Calculated properties

compound, symmetry, theory, result
InSbTe3, P21/m, r²SCAN+rVV10, G 15.2 GPa; Young's modulus of elasticity 39.1 GPa; ν 0.28; density ρ 6.36 g/cc; bulk modulus (K) 28.5 GPa; Ranganathan–Ostoja-Starzewski anisotropy index 0.59
Ca2Pd4InSb3, P-4m2, r²SCAN, G 18.6 GPa; Young's modulus of elasticity 52.1 GPa; ν 0.40; density ρ 7.37 g/cc; bulk modulus (K) 82.7 GPa; Ranganathan–Ostoja-Starzewski anisotropy index 0.36
trigonal ZrNi2P2, P-3m1, r²SCAN, bulk modulus B0 170 GPa
Y3Ag4, I4/mmm, r²SCAN, heat of formation -0.26 eV atom⁻¹
triclinic Mn5SnO8, P1, HSE, magnitude of the largest Mn magnetic moment within atomic spheres 4.17 μ_B; magnitude of the largest O magnetic moment within atomic spheres 0.13 μ_B
tetragonal TiFeRh2, P4/mmm, r²SCAN, "ε″ (interband, 3 eV) 32; ε″ (interband, 5 eV) 8.1"
Mo2Ni3Pt3, Immm, r²SCAN, per-atom electron population of the occupied Mo(4d) states 5.2; Mo 4d-band center vs. EF (occupied states) -3.12 eV; per-atom electron population of the occupied Ni(3d) states 8.8; Ni 3d-band center vs. EF (occupied states) -1.87 eV; per-atom electron population of the occupied Pt(5d) states 8.9; Pt 5d-band center vs. EF (occupied states) -3.88 eV
triclinic C12H7BrN2O2S, P-1, r²SCAN+rVV10, E above hull 292 meV per atom; cohesive energy (E_coh) 5.25 eV atom⁻¹; density ρ 1.91 g/cc
orthorhombic La4Rh3Ge, Pmm2, r²SCAN, "plasma energy ħω_p 2.77 eV; square root of the mean-square Fermi velocity 3.66 ×10⁵ m/s; resistivity–mean free path product (ρλ) 24.7 ×10⁻¹⁶ Ω m²; ħω_p,min 2.28 eV; plasma frequency along the direction where it is highest 2.98 eV; best-axis ρλ 21.4 ×10⁻¹⁶ Ω m²"
CsPrTiSe4, P21/m, r²SCAN+rVV10, Ti–Se nearest-neighbor distance 2.35 Å; Pr–Se nearest-neighbor distance 3.03 Å; Cs–Se nearest-neighbor distance 3.53 Å
trigonal CsMnAcBr6, P-31c, r²SCAN+U+rVV10, Mn spin moment magnitude (with SOC) 4.58 μ_B; net spin moment μS from a spin-orbit calculation 5.00 μB per formula unit
cubic K3SbSe3, P213, r²SCAN+rVV10, per-atom electron population of the occupied K(3p) states 6.0; band center ε_3p − E_VBM of occupied K states -13.12 eV; per-atom electron population of the occupied Sb(5s) states 1.7; band center ε_5s − E_VBM of occupied Sb states -8.26 eV; per-atom electron population of the occupied Sb(5p) states 2.7; per-atom electron population of the occupied Se(4p) states 5.0
Ca2CuWO6, P21/c, r²SCAN+U, EFG tensor eigenvalue Vzz for Ca -2.34 ×10²¹ V/m²; Ca quadrupolar asymmetry parameter ηQ 0.59; Ca quadrupolar coupling magnitude 2.31 MHz; highest nuclear quadrupole resonance frequency of calcium 0.477 MHz; EFG tensor eigenvalue Vzz for Cu 22.7 ×10²¹ V/m²; Cu quadrupolar asymmetry parameter ηQ 0.02
WMnPd6, P4/mmm, r²SCAN, elastic constant C11 284 GPa; elastic constant C12 155 GPa; elastic constant C13 150 GPa; elastic constant C33 268 GPa; elastic constant C44 111 GPa; elastic constant C66 119 GPa
orthorhombic RbNiPu2Se4, Cmcm, r²SCAN+rVV10, mean Bader charge on rubidium atoms 0.80 e; mean Bader charge on nickel atoms 0.35 e; mean Bader charge on plutonium atoms 1.67 e; mean Bader charge on selenium atoms -1.12 e
triclinic CrP2O7, P-1, r²SCAN+U, hole effective mass along [100] 2.8 mₑ